Calculated properties

Task: estimate the DFT (r2SCAN) result for a Ga atom (bonded to 4 O; 2.93 Å from the defect) at an O vacancy (charge +2; the missing O was bonded to 1 Ga and 2 Zn; nearest metals Ga at 2.3 Å, Zn at 2.4 Å, Zn at 2.9 Å, Ga at 2.9 Å and Ga at 3.1 Å) in amorphous gallium zinc oxide with an atomic Ga:Zn ratio of 1:1 (remark: such values missed their lab check; a learned potential made the glass).
Answer: ⁷¹Ga quadrupolar coupling constant C_Q 6.0 MHz and EFG asymmetry parameter η 0.83